GGA-PBEsol run on ordered ZnSe0.5Te0.5 (Pmn2_1) finished: volume = 24.9 Å³/atom
PET-OMat-S (machine-learned potential) run on Ga3AlP2SbAs (Pm), 2 + 2 superlattice finished: shear modulus (Hill average) = 38.18 GPa, Young's modulus (Hill average) = 94.93 GPa, Poisson's ratio (Hill average) = 0.243, Vickers hardness (empirical estimate) = 5.766 GPa, longitudinal speed of sound in a polycrystal = 5.096 km/s, transverse speed of sound in a polycrystal = 2.969 km/s
PET-OMAD-S+D3(BJ) (machine-learned potential) run on K4BrClI2 (P2_1/m), 2/2 superlattice finished: bulk modulus = 17 GPa
PBE+D3(BJ) run on VS2, two-dimensional crystal, two monolayers in the same orientation, sulfur above sulfur finished: computed band gap = 0.00 eV
HSE06@PBE run on InAlN2 (P3m1) finished: computed band gap = 2.05 eV; vs measured: Al0.5In0.5N (alloy, wurtzite, P63mc): optical gap 2.56 eV (film, sputtered on sapphire, degenerate n-type 10^20-10^21 cm-3, Burstein-Moss shifted)
MACE-MPA-0 (machine-learned potential) run on MgHg2Se3 (C2) (remark: doubtful: it relaxed to a cell whose proportions differ from the given one's by over 8%) finished: shear modulus (Hill average) = 9.10 GPa, Young's modulus (Hill average) = 23.21 GPa, highest zone-centre vibration of the computed cell = 266.8 cm⁻¹
PBE+D3(BJ) run on Zn2PBr, two-dimensional crystal, parallel-stacked bilayer, Br on top of Zn (remark: doubtful) finished: ionization energy = 4.06 eV
r²SCAN run on MgLaScO4 (I4mm), 1/1 superlattice finished: volume = 12.3 Å³/atom
GGA-PBE run on Li3PSe4 (I-42m) finished: hole mass (harmonic mean over directions) = 1.035 m_e
PBE+D3(BJ) run on InGaS2, sheet, two layers, turned 180°, S over S (remark: doubtful) finished: ionization energy = 6.43 eV
GGA-PBE run on CuAu-I-type GaSb0.5As0.5, 1/1 superlattice (remark: doubtful: the k-mesh, or the interpolation on it, may be too coarse) finished: bulk modulus = 51 GPa
GGA-PBEsol run on ordered CsI0.5Br0.5 (P4/mmm), 1/1 superlattice finished: volume = 42.4 Å³/atom
GGA-PBE run on HfZrMo2N4 (P-6m2), 1 + 1 superlattice finished: energy of formation = -0.91 eV/atom
LDA run on TiNbCN (P3m1) finished: volume = 10.0 Å³/atom
r²SCAN run on ordered LiBr0.5Cl0.5 (R-3m), 2/2 superlattice finished: volume = 18.6 Å³/atom
r²SCAN+D3(BJ) run on Mo2W2S4Se3Te (Pm), 1 + 1 superlattice finished: volume = 19.8 Å³/atom